First-principles data

At the HSE level, Ga3InO6 (Cm) shows a theoretical E$_{g}$ of 3.45 eV. When (In0.25Ga0.75)2O3 (alloy) is measured, the band gap is 4.55 eV (film). At the HSE06@PBE level, SnSi$_{2}$O$_{6}$ (C222) shows a theoretical E$_{g}$ of 5.16 eV. At the HSE06@PBE level, InAlO$_{3}$ (R32) (-1.5% uniaxial strain along [1-100]) shows a theoretical E$_{g}$ of 4.21 eV. According to GGA-PBEsol, zinc-blende SiGe (F-43m) (+2% uniaxial strain along [111], other dimensions held) has a theoretical E$_{g}$ of 0.43 eV. In experiments on Si0.5Ge0.5 (alloy, amorphous), the optical gap is 1.43 eV (film, hydrogenated a-Si,Ge:H, about 50 at.% Ge, magnetron sputtered, Tauc plot).